[r²SCAN+rVV10] CaHg2Se3 (space group Imm2, No. 44): ΔEf = -0.79 eV/atom